Computed values

- reaction Ru(C2H5)Cp(CO)2* → Ru(CH3CH)Cp(CO)2* + H* on Ru(10-11): rev-vdW-DF2 (remark: this method puts whole depositions too far uphill) reaction energy (each species adsorbed separately) -1.33 eV
- the reaction BH* → B* + H* on Mo(110) precovered with 8.9 Cl per nm², 1.12 nm² cell: rev-vdW-DF2 (remark: not checked against measurements; the surface itself rearranges; the layer rearranges into a higher form than its reference, and a lower one may exist; an adsorbed atom has sunk below the surface) reaction energy (each species adsorbed separately) 0.39 eV